* cubic PtAl2 (platinum dialuminide) [Fm-3m], free-standing 1.67 nm thick (100) film, 11 atomic layers, both faces Al-terminated: PBEsol on rescaled r2SCAN geometries density of states at the Fermi level 0.349 states/(eV atom)
* cubic OsAl [Pm-3m], free-standing 0.78 nm thick (111) film, 9 atomic layers, both faces Al-terminated: RPBE on rescaled r2SCAN geometries density of states at the Fermi level 0.980 states/(eV atom)
* NbP [I41md], free-standing 0.66 nm thick (112) film, 6 atomic layers, unlike faces with the top one Nb-terminated, with 3.4 N atoms/nm² adsorbed in an ordered layer on the top face: PBEsol on rescaled r2SCAN geometries (remark: functionals differ widely on its moments) N(EF) per atom of the conductor 0.627 states/(eV atom)
* OsSi [Pm-3m], free-standing 0.94 nm diameter [100] nanowire, 16 atoms per repeat, as Os8Si8: PBEsol on rescaled r2SCAN geometries (remark: functionals differ widely on its moments; its moments gain little, and may vanish with more k-points) density of states at the Fermi level 0.709 states/(eV atom)
* hexagonal Al3Ir [P63/mmc], free-standing 1.35 nm diameter [2-1-10] nanowire, 40 atoms per repeat, as Al30Ir10: PBEsol on rescaled r2SCAN geometries density of states at the Fermi level 0.348 states/(eV atom)
* Ir [Fm-3m], randomly placed Ag atoms on Ir sites, 2.9 per 100 lattice sites: PBEsol density of states at the Fermi level 0.90 states/(eV atom)
* tetragonal Al3Ti (titanium trialuminide) [I4/mmm], antisite disorder, D022 structure, long-range order parameter 0.00, where 1 is ordered and 0 random, begun with parallel moments: LDA on PBEsol geometries (remark: a cell changed shape, which a film might not allow; relaxed without spin) density of states at the Fermi level 0.65 states/(eV atom), energy per atom relative to the perfect crystal 0.218 eV atom⁻¹
* ZrSi2 [Cmcm], free-standing 4.71 nm thick (010) film, 31 atomic layers, both faces Si-terminated and cut 2.14 Å above the next Zr layer: PBEsol on rescaled r2SCAN geometries density of states at the Fermi level 0.310 states/(eV atom)
* Ta [Im-3m], randomly placed Ag atoms on Ta sites, 12.0 per 100 lattice sites: r2SCAN on PBEsol geometries density of states at the Fermi level 0.93 states/(eV atom)
* cubic Nb (niobium) [Im-3m], free-standing 0.7 nm thick (110) film, 3 atomic layers, with 6.4 H atoms/nm² adsorbed in an ordered layer on the top face: RPBE on rescaled r2SCAN geometries N(EF) per atom of the conductor 1.21 states/(eV atom)
* tetragonal CuAl2 (copper dialuminide) [I4/mcm], randomly placed Re atoms on Cu sites, 2.9 per 100 lattice sites, or 9% of the Cu sites: PBEsol density of states at the Fermi level 0.35 states/(eV atom)
* hexagonal Ru (ruthenium) [P63/mmc], randomly placed Mo atoms on Ru sites, 3.1 per 100 lattice sites: LDA on PBEsol geometries density of states at the Fermi level 0.83 states/(eV atom)